DFT results

DFT-r2SCAN predicts that Pd (Fm-3m) (in tension along [100], other stresses relaxed) (remark: a lower, probably false magnetic state was set aside) has a distance between the Pd-Pd neighbours that the load stretches most (at 0% tensile strain) of 2.765 Å, a distance between the Pd-Pd neighbours that the load stretches most (at 1% tensile strain) of 2.773 Å, a distance between the Pd-Pd neighbours that the load stretches most (at 2.5% tensile strain) of 2.785 Å and a distance between the Pd-Pd neighbours that the load stretches most (at 5% tensile strain) of 2.808 Å.